{"formula": "As2CaMg2", "sg": "P-3m1, no. 164", "case": "conduction electrons", "xc": "HSE06 + SOC", "Seebeck coefficient at 900 K (doping 1e+18 per cm³) [μV/K]": -679, "Seebeck coefficient at 900 K (doping 1e+19 per cm³) [μV/K]": -481, "Seebeck coefficient at 900 K (doping 1e+20 per cm³) [μV/K]": -284, "Seebeck coefficient at 900 K (doping 1e+21 per cm³) [μV/K]": -105}
{"formula": "B2MnO6Ti", "sg": "R-3, no. 148", "case": "at a temperature of 300 K", "xc": "r2SCAN+U", "lattice thermal conductivity [W/(m K)]": 9.4, "isotopically pure lattice thermal conductivity [W/(m K)]": 9.5, "lattice thermal conductivity in 100 nm grains [W/(m K)]": 6.6, "lattice thermal diffusivity [mm²/s]": 3.4, "isochoric heat capacity [MJ/(m³ K)]": 2.72, "heat capacity weighted anharmonic linewidth percent of frequency": 1.3}
{"formula": "Rh2Sb", "sg": "Pnma, no. 62", "xc": "r2SCAN meta-GGA", "plasma energy [eV]": 2.5, "root mean square Fermi speed [×10⁶ m/s]": 0.26, "states of both spins at Fermi level [per eV per atom]": 0.57, "electron phonon coupling lambda": 0.35, "transport electron phonon coupling": 0.35, "phonon energy below which half of the transport coupling lies [meV]": 14}
{"formula": "In2Zr", "sg": "I41/amd, no. 141", "xc": "r2SCAN meta-GGA", "resistivity rise at 300 K [% per K]": 0.35, "resistivity at 77 K [μΩ cm]": 4.2, "resistivity of 8nm wire along best of three axes at 300 K [μΩ cm]": 48, "current weighted mean free path at 300 K [nm]": 11, "Drude lifetime at 300 K [fs]": 17, "electronic thermal conductivity by Wiedemann Franz at 300 K [W/(m K)]": 31}
{"formula": "AsS2", "sg": "P21", "case": "electrons", "xc": "r2SCAN + SOC", "Seebeck coefficient at 900 K (doping 1e+18 per cm³) [μV/K]": -652, "Seebeck coefficient at 900 K (doping 1e+19 per cm³) [μV/K]": -454, "Seebeck coefficient at 900 K (doping 1e+20 per cm³) [μV/K]": -262, "Seebeck coefficient at 900 K (doping 1e+21 per cm³) [μV/K]": -97}
{"formula": "As2CaIn2", "sg": "P63/mmc, no. 194", "xc": "r2SCAN and r2SCAN+rVV10", "electronic permittivity": 11.7, "ionic permittivity": 6.77, "refractive index": 3.42, "birefringence": 0.277, "reflectance below the gap": 0.300, "electronic polarisability [Å³ per formula unit]": 24.7}
{"formula": "VS", "sg": "Cmcm", "case": "V 2p3/2 core level", "xc": "HSE06 hybrid DFT", "binding energy from the valence band top [eV]": 510.64}
{"formula": "AuBiO2", "sg": "P21/m, no. 11", "xc": "r2SCAN+rVV10", "isochoric specific heat at 298 K [J/(g K)]": 0.194}
{"formula": "Ca5Mn4O9", "sg": "Cm, no. 8", "case": "at a temperature of 300 K", "xc": "r2SCAN+U", "lattice thermal conductivity [W/(m K)]": 3.5, "isotopically pure lattice thermal conductivity [W/(m K)]": 3.5, "lattice thermal conductivity in 100 nm grains [W/(m K)]": 2.6, "lattice thermal diffusivity [mm²/s]": 1.3, "isochoric heat capacity [MJ/(m³ K)]": 2.82, "heat capacity weighted anharmonic linewidth percent of frequency": 4.3}
{"formula": "Au3Hf", "sg": "Pmmn, no. 59", "xc": "r2SCAN meta-GGA", "plasma energy [eV]": 4.8, "root mean square Fermi speed [×10⁶ m/s]": 0.63, "states of both spins at Fermi level [per eV per atom]": 0.40, "electron phonon coupling lambda": 0.39, "transport electron phonon coupling": 0.41, "phonon energy below which half of the transport coupling lies [meV]": 8.9}
{"formula": "CaF6Pd", "sg": "P-31c, no. 163", "xc": "r2SCAN meta-GGA", "rms displacement along one axis at 298 K (Ca) [Å]": 0.118, "rms displacement along one axis at 298 K (Pd) [Å]": 0.100, "rms displacement along one axis at 298 K (F) [Å]": 0.144}
{"formula": "AuFrS3Si", "sg": "C2/m, no. 12", "xc": "r2SCAN+rVV10", "vibrational free energy (50 K) [meV/atom]": 38, "vibrational free energy (100 K) [meV/atom]": 31, "vibrational free energy (200 K) [meV/atom]": 7, "vibrational free energy (298 K) [meV/atom]": -26, "vibrational free energy (600 K) [meV/atom]": -170, "vibrational free energy (1000 K) [meV/atom]": -418}
{"formula": "KS4SiYb", "sg": "P21, no. 4", "xc": "r2SCAN meta-GGA", "vibrational free energy (50 K) [meV/atom]": 40, "vibrational free energy (100 K) [meV/atom]": 36, "vibrational free energy (200 K) [meV/atom]": 17, "vibrational free energy (298 K) [meV/atom]": -11, "vibrational free energy (600 K) [meV/atom]": -138, "vibrational free energy (1000 K) [meV/atom]": -364}
{"formula": "B6Ge2O16Sr3", "sg": "P-1, no. 2", "case": "at a temperature of 600 K", "xc": "r2SCAN meta-GGA", "lattice thermal conductivity [W/(m K)]": 2.0, "isotopically pure lattice thermal conductivity [W/(m K)]": 2.0, "lattice thermal conductivity in 100 nm grains [W/(m K)]": 1.8, "lattice thermal diffusivity [mm²/s]": 0.64, "isochoric heat capacity [MJ/(m³ K)]": 3.18, "heat capacity weighted anharmonic linewidth percent of frequency": 3.5}
{"formula": "YAG (Al5O12Y3)", "sg": "Ia-3d, no. 230", "case": "at a temperature of 300 K", "xc": "r2SCAN meta-GGA", "median free path (heat carriers) [nm]": 180, "median speed (heat carriers) [km/s]": 4.7, "median lifetime (heat carriers) [ps]": 26}
{"formula": "ilmenite BiNaO3", "sg": "R-3, no. 148", "case": "at a temperature of 600 K", "xc": "r2SCAN meta-GGA", "frequency below which heat is carried (50%) [cm-1]": 52, "frequency below which heat is carried (90%) [cm-1]": 164}